formula & system & method & remark & thermochemical onset at 0 K [eV] \\
\hline
gas-phase dissociative ionization e⁻ + Si(OMe)3(O2CH) → Si(OMe)3⁺ + O2CH + 2 e⁻ & - & B2GP-PLYP-D3(BJ)//ωB97X-D3(BJ) & not checked against measurements & 11.61 \\
gas-phase dissociative electron attachment e⁻ + MoCp(allyl)(CO) → MoCp(CO)⁻ + allyl & - & r²SCAN-D4//ωB97X-D3(BJ) & not checked against measurements; a ground state's spin is unsure & 2.34 \\
dissociative electron attachment to gas-phase La(NH$_{2}$)$_{2}$ producing La(NH$_{2}$)⁻ and NH$_{2}$ & - & ωB97M-V//ωB97X-D3(BJ) & not checked against measurements & 3.43 \\
gas-phase dissociative ionization e⁻ + GaF3(NHMe2) → GaF3⁺ + HNMe2 + 2 e⁻ & - & ωB97M-V//ωB97X-D3(BJ) & not checked against measurements & 15.65 \\
gas-phase dissociative electron attachment e⁻ + GeMe2Et → GeMe2⁻ + C2H5 & - & CCSD(T)//ωB97X-D3(BJ) & not checked against measurements & 1.38 \\
polar dissociation of an isolated GeCl$_{2}$I$_{2}$ molecule to GeCl$_{2}$I⁺ and I⁻ by electron impact & - & PBE0-D3(BJ)//ωB97X-D3(BJ) & not checked against measurements & 7.63 \\
reaction CFClBr$_{2}$(g) + e⁻ → CClBr$_{2}$(g) + F⁻(g) & - & CCSD(T)//ωB97X-D3(BJ) & not checked against measurements & 1.09 \\
gas-phase dissociative ionization e⁻ + Mo(CO)3(PMe3) → Mo(CO)3 + PMe3⁺ + 2 e⁻ & - & ωB97M-V//ωB97X-D3(BJ) & not checked against measurements & 9.50 \\
gas-phase dissociative electron attachment e⁻ + ZnEt(OMe) → Zn(OMe)⁻ + C2H5 & - & PBE0-D3(BJ)//ωB97X-D3(BJ) & not checked against measurements & 1.21 \\
gas-phase dissociative ionization e⁻ + MoCl(NCMe)2 → MoCl(NCMe)⁺ + MeCN + 2 e⁻ & NCMe: acetonitrile & r²SCAN-D4//ωB97X-D3(BJ) & not checked against measurements & 7.22 \\
gas-phase dissociative electron attachment e⁻ + Fe(CO)4(OH2) → Fe(CO)3(OH2)⁻ (as loosely held pieces) + CO & - & r²SCAN-D4//ωB97X-D3(BJ) & not checked against measurements; the double hybrid and the other functionals disagree; a ground state's spin is unsure & -0.09 \\
ZrClBr + Cl⁺ + 2e⁻ channel in the electron ionization of gas-phase ZrCl$_{2}$Br & - & CCSD(T)//ωB97X-D3(BJ) & not checked against measurements & 18.17 \\